First-principles data

- Ca2Ni12P7 (space group P-6, hexagonal), tellurium on the phosphorus site (Te_P) (9-fold site), sublattice concentration 1/14: HSE12 density of states N(E) averaged over approximately EF ± 0.4 eV 0.319 states/eV per atom
- Hf2FeSi2 (space group C2/m, monoclinic): hybrid DFT (HSE06) density of states N(E) averaged over approximately EF ± 0.4 eV 0.317 states/eV per atom
- Nb3Mo2 (space group I4/mmm, tetragonal), neutral niobium-site vacancy (V_Nb) (14-fold site), 25-atom simulation cell: SG4 density of states N(E) averaged over approximately EF ± 0.4 eV 0.878 states/eV per atom
- La8PtAs3Te4 (space group R-3m, rhombohedral), sulfur on the tellurium site (S_Te) (site 1 of 2), sublattice concentration 1/8: hybrid DFT (HSE06) density of states N(E) averaged over approximately EF ± 0.4 eV 0.478 states/eV per atom
- La2Cu4AlSn3 (space group P-4m2, tetragonal), neutral aluminum-on-lanthanum antisite (Al_La), 30-atom simulation cell: HISS density of states N(E) averaged over approximately EF ± 0.4 eV 0.290 states/eV per atom
- Ti2FeIr (space group Fm-3m, cubic): r²SCAN+rVV10 density of states N(E) averaged over approximately EF ± 0.4 eV 0.511 states/eV per atom, DOS spin polarization near EF 38.54 %, largest local magnetic moment (spin contribution) 1.944 μ_B
- Mg2LaCo9 (space group R-3m, rhombohedral), iron on the cobalt site (Fe_Co) (6-fold site), x_Fe = 3.7%: DFT (PBEsol) density of states N(E) averaged over approximately EF ± 0.4 eV 1.219 states/eV per atom, DOS spin polarization near EF -61.70 %, net spin magnetization integrated over the cell 38.07 μ_B, largest local magnetic moment (spin contribution) 2.291 μ_B
- Mo3Zn (space group Pm-3n), neutral Mo vacancy, 32-atom cell: DFT (PBEsol) density of states N(E) averaged over approximately EF ± 0.4 eV 0.728 states/eV per atom
- Ca3La3Sn4 (space group Amm2, orthorhombic), zirconium on the lanthanum site (Zr_La) (site 1 of 2), sublattice concentration 1/9: DFT (PBEsol) density of states N(E) averaged over approximately EF ± 0.4 eV 0.672 states/eV per atom
- Lu4B3C4 (space group P2/m, monoclinic), neutral carbon-site vacancy (V_C) (site 1 of 2), 44-atom simulation cell: DFT (r2SCAN) density of states N(E) averaged over approximately EF ± 0.4 eV 0.193 states/eV per atom
- Pd3Sn2S2 (space group I213): DFT-LDA density of states N(E) averaged over approximately EF ± 0.4 eV 0.354 states/eV per atom
- Ti4TaV3C4 (space group R3m, rhombohedral), neutral vanadium-site vacancy (v_V), 24-atom simulation cell: MS-PBEl density of states N(E) averaged over approximately EF ± 0.4 eV 0.664 states/eV per atom
- CaV3Sb4 (space group Fmmm, orthorhombic): mTASK density of states N(E) averaged over approximately EF ± 0.4 eV 0.689 states/eV per atom
- Ti6RuCu5 (space group Cm, monoclinic), neutral ruthenium-on-copper antisite (Ru_Cu) (site 3 of 3), 36-atom simulation cell: DFT (PBEsol) density of states N(E) averaged over approximately EF ± 0.4 eV 0.819 states/eV per atom
- Hf4Ti3N7 (space group R3m, rhombohedral), oxygen on the nitrogen site (O_N) (site 7 of 7), x_O = 14.3%: r²SCAN+SOC density of states N(E) averaged over approximately EF ± 0.4 eV 0.377 states/eV per atom
- InAu2Bi (space group Pmmn, orthorhombic), cadmium on the indium site (Cd_In), sublattice concentration 1/8: hybrid DFT (HSE06) density of states N(E) averaged over approximately EF ± 0.4 eV 0.328 states/eV per atom